{"formula": "Rh6TlAs4", "sg": "P-6m2", "xc": "r2SCAN", "calculated band gap [eV]": 0.00}
{"formula": "potassium dititanate (K2Ti2O5)", "sg": "C2/m", "xc": "an independent-particle absorption spectrum (r2SCAN, shifted to HSE06's gap)", "birefringence at 589 nm": 0.139, "refractive index at 589 nm": 1.86, "calculated height of the onset of absorption above the band gap [eV]": 0.05}
{"formula": "actinium oxybromide (AcOBr)", "sg": "P4/nmm", "xc": "r2SCAN+rVV10", "remark": "without LO-TO splitting", "highest zone-center phonon [cm⁻¹]": 432}
{"formula": "Pt6HgIn5", "sg": "P-62m", "xc": "r2SCAN+rVV10", "spin polarisation of the current, negative for the minority spin [%]": 0.0, "root-mean-square Fermi velocity [10⁵ m/s]": 10.17, "lowest plasma frequency of any direction [eV]": 5.71, "resistivity times mean free path [10⁻¹⁶ Ω m²]": 13.3, "resistivity times mean free path, along the best axis [10⁻¹⁶ Ω m²]": 12.7, "resistivity times mean free path, along the worst axis [10⁻¹⁶ Ω m²]": 14.8}
{"formula": "Na2PdH4", "sg": "I4/mmm", "xc": "r2SCAN", "volume [Å³ per atom]": 11.0}
{"formula": "BaMg2(AsO4)2", "sg": "R-3", "case": "temperature: 300", "xc": "Boltzmann equation in r2SCAN", "mean lattice thermal conductivity at 300 K by the Boltzmann equation in r2SCAN [W/(m K)]": 3.37, "lattice thermal conductivity in r2SCAN at 300 K in the worst direction [W/(m K)]": 1.68, "ratio of the lattice thermal conductivity in r2SCAN at 300 K in the best direction to that in the worst": 2.5, "mean width of the phonons, as a share of their frequency, in r2SCAN at 300 K [%]": 2.2, "share of the lattice thermal conductivity that is tunnelling between modes at 300 K by the Boltzmann equation in r2SCAN [%]": 10}
{"formula": "MgCuIn", "sg": "P-62m", "xc": "r2SCAN", "formation energy [eV per atom]": -0.10}
{"formula": "Na3LiTi2O6", "sg": "C2/m", "xc": "HSE06", "remark": "without LO-TO splitting", "highest zone-center phonon [cm⁻¹]": 663}